According to r2SCAN meta-GGA, Pt3PdRh2 (P4/mmm, tetragonal) has a formation energy of -0.03 eV atom⁻¹. At the r²SCAN shifted to the HSE06 gap level, LaOSe (I4/mmm, tetragonal) shows a calculated absorption onset energy minus bandgap of 0.67 eV, an absorption threshold for vertical transitions at α = 10 μm⁻¹ of 3.79 eV, an α_dir(589 nm) of 0.00 per μm and a photovoltaic efficiency limit of a 0.5 μm film from direct optical transitions of 11.5 %.